Calculated properties

With PBEsol, we obtain for Fe2Ru9Cu [#123] (-1.5% biaxial strain in the (001) plane) a density of states within about 0.4 eV of the Fermi level of 1.146 states/eV per atom, a largest spin moment on one atom of 0.001 μB, an energy relative to the unstrained cell of 7.417 meV/atom and a mean in-plane stress, positive in tension of -6.651 GPa.
With HSE06, we obtain for Cr2VNb2N5 [P1] (Cm order) a density of states within about 0.4 eV of the Fermi level of 0.126 states/eV per atom, a spin polarisation near the Fermi level of -28.34 % and a largest spin moment on one atom of 2.584 μB.
Calculations on BaSrCaFeO6 [P42/mmc] with r2SCAN yield a density of states within about 0.4 eV of the Fermi level of 0.361 states/eV per atom, a spin polarisation near the Fermi level of -87.37 %, a largest spin moment on one atom of 2.399 μB and an energy relative to the F-43m order of -2.027 meV/atom.
Calculations on Zr6FeGa5 [#71] with GAM yield a density of states within about 0.4 eV of the Fermi level of 0.747 states/eV per atom, a spin polarisation near the Fermi level of -4.57 % and a largest spin moment on one atom of 2.533 μB.
Calculations on MgTaRuCu [F-43m] with r2SCAN yield a density of states within about 0.4 eV of the Fermi level of 0.657 states/eV per atom.
Calculations on Ru4PtCu3Al8 [#38] with optPBE-vdW yield a density of states within about 0.4 eV of the Fermi level of 0.324 states/eV per atom.
With PBEsol, we obtain for Mg2GdCu [#139] a density of states within about 0.4 eV of the Fermi level of 0.913 states/eV per atom, a shear modulus (Hill average) of 16.80 GPa, a Young's modulus (Hill average) of 45.46 GPa, a highest zone-centre vibration of the computed cell of 255.3 cm⁻¹, a largest spin moment on one atom of 7.150 μB and a Poisson's ratio (Hill average) of 0.353.
With PBEsol, we obtain for Cr4Al11 [#2] (+3.6% uniaxial strain along [100], other dimensions held) a density of states within about 0.4 eV of the Fermi level of 0.559 states/eV per atom, a spin polarisation near the Fermi level of -26.12 %, a largest spin moment on one atom of 1.663 μB, an energy relative to the unstrained cell of 11.45 meV/atom and a uniaxial stress, positive in tension of 7.049 GPa.
Calculations on Mo6Ni7 [R-3m] with PBEsol yield a density of states within about 0.4 eV of the Fermi level of 1.182 states/eV per atom.
With r2SCAN+rVV10, we obtain for IrNi7Ge4 [#164] a density of states within about 0.4 eV of the Fermi level of 0.524 states/eV per atom.
With SOGGA, we obtain for Ni5AgCu4Bi2 [#8] (on the lattice of Ni5AgCu4Sn2) a density of states within about 0.4 eV of the Fermi level of 0.556 states/eV per atom.
With LDA, we obtain for Ga2AlN2Sb [P63mc] (remark: doubtful) a density of states within about 0.4 eV of the Fermi level of 0.198 states/eV per atom.
With LDA, we obtain for Ta2Ni12Si7 [#147] a density of states within about 0.4 eV of the Fermi level of 0.581 states/eV per atom.
Calculations on LaMnNP [P4/nmm] (spins alternating (110) planes) with r2SCAN yield a density of states within about 0.4 eV of the Fermi level of 0.409 states/eV per atom, a largest spin moment on one atom of 1.920 μB and an energy relative to the ferromagnetic start of 222.0 meV per Mn atom.
With r2SCAN, we obtain for Zr6IrBiSb [#174] a density of states within about 0.4 eV of the Fermi level of 0.746 states/eV per atom.
Calculations on Ta3Mn8Mg [#156] with PBEsol yield a density of states within about 0.4 eV of the Fermi level of 1.199 states/eV per atom, a spin polarisation near the Fermi level of 1.83 % and a largest spin moment on one atom of 0.641 μB.